CsMo2O8V (space group P-3m1) by r2SCAN+U (remark: has imaginary modes; without LO-TO splitting) → highest-frequency Γ mode without LO–TO splitting 962 cm^-1
CI3LiN2Sr2 (space group Fd-3m) by DFT (r2SCAN) (remark: without LO-TO splitting) → highest-frequency Γ mode without LO–TO splitting 2091 cm^-1